Computed values

compound	symmetry	case	functional	average P–C bond length over 3 bonds to the defect P [Å]	total magnetic moment (spin contribution) [μ_B]
4H-SiC	P63mc	P on Si's site next to vanadium (V, which isn't a vacancy) on Si's site, 4H polytype, charge 0, C1 symmetry	r²SCAN	1.805	2